| compound | symmetry | case | method | remark | near-Fermi-level density of states (DOS, window half-width ≈ 0.2 eV) [states/eV per atom] |
|---|---|---|---|---|---|
| Au₂Zn₃ (100) | Fdd2 | 9.2 Å film | DFT-r2SCAN | - | 0.300 |
| Zr5NiZn4 | P4/mmm | (101) surface, 9.6 Å film | DFT (LDA) | - | 0.998 |
| Rh₅Zn₄Si | P4/mmm | - | DFT-HSE06 | - | 0.242 |
| PdCu₃ (100) | I4/mmm | 7.4 Å film | DFT-r2SCAN | - | 0.327 |
| ScIrCoGa | F-43m | (110) surface, 12.9 Å film | DFT-HSE06 | doubtful: the cells may be in different spin or electronic states, so their differences needn't come from the stated change | 0.357 |
| MoVTe₄ | Cm | 2D slab, 3 layers | DFT-r2SCAN | - | 0.456 |
| Sn₃S₃Se₂Te | Cm | - | rVV10 | - | 0.145 |
| Ag2GaAl4 | R-3m | (11-20) surface, 6.0 Å film | DFT (LDA) | - | 0.311 |